DFT results

Formula  Space group  Method  W–neighbour distance averaged over the 15 closest atoms [angstrom]  Hf–neighbour distance averaged over the 15 closest atoms [angstrom]
Hf3WPd4Si4  Pm  PBEsol  2.962  2.997